Task: estimate the HSE06 result for Mo2 O7 Pd1 (space group No. 5).
Answer: net magnetization 0.0 μB/atom

Task: estimate the r2SCAN result for Li2 N3 Tc1 (space group No. 12).
Answer: net magnetization 0.0 μB/atom

Task: estimate the r2SCAN result for Na1 Pb7 S8 (space group No. 123).
Answer: net magnetization 0.0 μB/atom

Task: estimate the r2SCAN result for TlGaO2 (space group R32).
Answer: net magnetization 0.0 μB/atom